Computed values

Calculations on the neutral sulfur vacancy (V_S) (site 8 of 10) in trigonal NbZr2Hf2S10 (P3m1, #156) (45-atom supercell, referenced to the pure elements) with r²SCAN+D3(BJ) yield an energy of formation of 3.98 eV. With HSE, we obtain for the neutral carbon vacancy (V_C) (next to 2 Nb, 2 Ta and 2 Ti) in orthorhombic NbTaTi2C4 (Pmmm, #47) (32-atom supercell, referenced to the pure elements) (remark: doubtful: it includes the strain energy of another functional's geometry) an energy of formation of 0.73 eV. Calculations on a neutral cobalt-on-vanadium antisite (Co_V) in rhombohedral Ga2Co4MnV (R-3m, #166) (32-atom supercell, referenced to the pure elements) with PET-OMat-S (machine-learned potential) yield an energy of formation of 1.01 eV. With HSE, we obtain for the neutral platinum vacancy (V_Pt) in cubic PdPt6Mg (Fm-3m, #225) (32-atom supercell, referenced to the pure elements) (remark: doubtful: it includes the strain energy of another functional's geometry) an energy of formation of 1.72 eV. With r²SCAN, we obtain for the neutral magnesium vacancy (V_Mg) in monoclinic Cd4Mg2S3Se3 (P2/m, #10) (24-atom supercell, referenced to the pure elements) an energy of formation of 4.53 eV. With HSE, we obtain for the neutral iridium vacancy (V_Ir) in cubic Cu4IrNb (F-43m, #216) (24-atom supercell, referenced to the pure elements) (remark: doubtful: it includes the strain energy of another functional's geometry) an energy of formation of 4.16 eV. Calculations on a neutral gold-on-palladium antisite (Au_Pd) in rhombohedral AuPd3P8 (R-3, #148) (24-atom supercell, referenced to the pure elements) with HSE (remark: doubtful: it includes the strain energy of another functional's geometry) yield an energy of formation of 1.84 eV. Calculations on the neutral selenium vacancy (V_Se) (site 2 of 2) in triclinic Cd2SSe (P-1, #2) (36-atom supercell, referenced to the pure elements) with r²SCAN+D4+SOC (remark: doubtful: it includes the strain energy of another functional's geometry) yield an energy of formation of 2.49 eV.